Computed values

tetragonal Pt$_2$CuAl [No. 123], aluminum-site lithium, 12.5% Li doping by GGA-PBEsol => density of states within about 0.4 eV of the Fermi level 0.268 states/eV per atom
orthorhombic Ir$_6$Zn$_3$Al$_2$Ga [No. 65] by HSE => energy of formation -0.68 eV/atom
tetragonal Pt$_9$Pd$_2$Sb [No. 123], neutral palladium monovacancy, 24-atom host supercell, chemical potentials taken from the elemental phases by BEEF-vdW (remark: doubtful: it includes the strain energy of another functional's geometry) => defect formation energy 0.46 eV
Mo12PtAg2Al [P2/m] by r²SCAN => lattice constant a 7.063 Å, lattice constant b 4.986 Å, lattice constant c 7.065 Å
cubic LiCaCoH$_6$(110) slab [No. 216], t$_{film}$ = 9.4 Å by TASK => calculated smallest direct gap 2.616 eV
tetragonal Ti$_4$CoCu$_3$ [No. 107] by r²SCAN => lattice constant a 4.313 Å, lattice constant c 11.90 Å, density 6.615 g/cm³, mean distance to the nearest neighbour 2.523 Å, shortest distance between two atoms 2.493 Å
monoclinic TaSn$_2$S$_3$Se$_3$ [No. 8] by MS2 (remark: doubtful: the average over energy may be far from the value at the Fermi level itself, and can even change the other way) => density of states within about 0.4 eV of the Fermi level 0.262 states/eV per atom
orthorhombic MgY$_3$Ir$_3$Zn$_2$(010) slab [No. 38], t$_{film}$ = 6.1 Å by HSE (remark: doubtful: it includes the strain energy of another functional's geometry) => surface energy 1.46 J/m2
V3Si [C2], Zn substituting for Si, 1 in 8 by GGA-PBEsol => substitution energy 2.49 eV
hexagonal HfZrSnN [No. 187], neutral native zirconium interstitial, simulation box of 32 atoms by HSE => density of states within about 0.4 eV of the Fermi level 0.352 states/eV per atom
orthorhombic Cd$_2$HgSe$_2$Te [No. 44] by GGA-PBEsol => bulk modulus 48 GPa
silicon carbide, silicon-site phosphorus in a sheet, 2.78% P doping by GGA-PBEsol => electron affinity 2.94 eV
rhombohedral Pt$_3$Cu$_4$ [No. 146], platinum-site zinc, 16.7% Zn doping by r²SCAN => lattice constant a 6.979 Å, lattice constant c 6.518 Å, mean distance from the doped site to its 12 nearest neighbours 2.639 Å, change in volume per atom -1.474 %
monoclinic Sc$_6$ZnSe$_5$(010) slab [No. 12], t$_{film}$ = 11.4 Å by GGA-PBEsol => surface energy 1.00 J/m2
trigonal ordered Sn$_{0.6}$Ge$_{0.4}$Se$_2$ [No. 164] by rVV10 => density of states within about 0.4 eV of the Fermi level 0.345 states/eV per atom
monoclinic Pb$_3$Cd$_3$S$_4$Se$_2$ [No. 8] by HSE => calculated widest gap near the Fermi level 1.740 eV, calculated gap between filled and empty levels 1.740 eV